Compound  Space group  System  Functional  Remark  Net magnetic moment [μB per atom]
Ti₂FeIrCo₂Al₂  P-4m2  -  r²SCAN  doubtful  0.1
GdPd₂Si₂  I4/mmm  -4.5% [001] uniaxial strain, lateral dimensions fixed  PBEsol+SOC  -  1.4